NaTb(SO4)2·H2O [P3121], (10-10) surface plane, outermost layer O, subsurface O and O, from the bulk band edges; r²SCAN (remark: 4f levels left out); ionisation energy: 8.16 eV
tetragonal magnesium cobalt hydride, (101) surface plane, outermost layer Mg2H3, subsurface 2 H; r²SCAN; surface formation energy: 0.65 J m-2
molybdenum diselenide (MoSe2) [R3m]; r2SCAN+rVV10; E_exf: 22.4 meV Å⁻²; E_exf per atom: 71 meV atom⁻¹; monolayer ionization energy: 5.59 eV; electron affinity of the monolayer: 4.03 eV; overall nucleus-to-nucleus thickness of the 2D sheet: 3.31 Å
AlGeP [P3m1], Al vacancy, 1a (0, 0, 0), allowed μi giving the lowest defect ΔHf; r2SCAN with HSE06 band edges (remark: further charges may be stable); formation energy for EF in the middle of the band gap: 1.61 eV